- amorphous SiO2 film surface with an areal OH density of 4.1/nm², reaction O-H* + MoCl5 → O-MoCl4* + HCl at a full inhibitor layer of (dimethylamino)trimethylsilane (bound by SiMe3(NMe2) + H* → SiC3H9* + C2H7N; 2.8 per nm²), less one molecule per cell,, surface cell area 1.45 nm², p = 10 Pa: transition-state theory on optB88-vdW//r2SCAN+rVV10 (remark: not checked against measurements; one patch of a glass that a learned potential made; the slab has a lower form; with estimated vibrations) log10 of the net rate per site in s⁻¹ at 250 °C, ignoring competing reactions -1.5, log10 of the net rate per site in s⁻¹ at 400 °C, ignoring competing reactions -1.3, log10 of the net rate per site in s⁻¹ at 550 °C, ignoring competing reactions -1.2
- a-Si3N4 with 4.3 NH2/nm² and 4.3 NH/nm², reaction C5H9O2* + H2 → tBuCOOH + H* at a full inhibitor layer of pivalic acid (bound by tBuCOOH + NH2* → C5H9O2* + NH3; 3.4 per nm²), surface cell area 1.16 nm², p = 10 Pa: transition-state theory on optB88-vdW//r2SCAN+rVV10 (remark: r2SCAN+rVV10 missed its lab check on layers' densities and losses; a higher saddle may lie on the way; its edge-sharing tetrahedra may be unusually reactive; one patch of a glass that a learned potential made; the loss may only thin the layer; the slab has a lower form) log10 of the net rate per site in s⁻¹ at 150 °C, ignoring competing reactions -20.9, log10 of the net rate per site in s⁻¹ at 250 °C, ignoring competing reactions -16.5, log10 of the net rate per site in s⁻¹ at 350 °C, ignoring competing reactions -13.6, log10 of the net rate per site in s⁻¹ at 450 °C, ignoring competing reactions -11.4